Computed values

| crystal | space group | system | method | mean hole mass in HSE06 [mₑ] |
|---|---|---|---|---|
| K6NaMg7H8F13 | Pmm2 | carriers: holes | HSE06 with spin-orbit coupling where it matters, averaged at 300 K, over all directions | 1.18 |